Ca5Ag2Al in Fmmm was studied in HSEsol, where its average DOS within approximately ±0.4 eV of the Fermi level equals 0.529 states/eV per atom.

A neutral vacant scandium site (Va_Sc) in Mg₃Sc₃Rh₂ in P6̄2m (24-site supercell) was studied in HSE06, where its average DOS within approximately ±0.4 eV of the Fermi level equals 0.529 states/eV per atom.